Computed values

## reduced-density amorphous InGaZnO<sub>4</sub> (ρ = 5.24 g cm⁻³), O atom (bonded to 1 In, 1 Ga and 1 Zn; 3.73 Å from the defect) at an O vacancy (charge +2; the missing O was bonded to 2 Ga and 1 Zn; nearest metals Ga at 2.2 Å, Zn at 2.3 Å, Ga at 2.6 Å, Zn at 3.0 Å and Ga at 3.3 Å)
r²SCAN results
remark: not checked against measurements; a learned potential made the glass; the structure isn't a minimum in HSE06; includes a lasting rearrangement of the glass; without the cell's charged background, about 0.2 eV higher per unit of positive charge; with the core hole its sign may differ
initial-state O 1s core-level shift (CLS) from the mean O binding energy in the defect-free film: -0.03 eV
defect-induced initial-state shift in the O 1s binding energy of the same atom: -0.06 eV

## α-cristobalite SiO<sub>2</sub>(101) surface with 4.9 single silanol groups per nm², C atom (in a molecule with no bond to the surface; bonded to H and 2 C; one of 5 alike) of intact adsorbed aniline, coverage 0.61 per nm²
HSE06 ΔSCF on r²SCAN+rVV10 geometries results
remark: not checked against measurements
core-level C 1s binding-energy shift (relative to C bonded to H and 2 C in gaseous aniline, 1.39 and 1.39 Å from its heavy neighbours): 0.14 eV